First-principles data

Q: What does AM05 give for Ba2SrAlO [P4/mmm] (remark: doubtful: it includes the strain energy of another functional's geometry)?
A: The Ba3AlO–Sr3AlO mixing energy (Pm-3m endmembers as reference) is 3.779 meV atom⁻¹.

Task: estimate the PBEsol+D3 result for BaSr2AlO [P4/mmm, tetragonal] (remark: doubtful: the cell and its end members may not have kept one structure).
Answer: Ba3AlO–Sr3AlO mixing energy (Pm-3m endmembers as reference) 7.615 meV atom⁻¹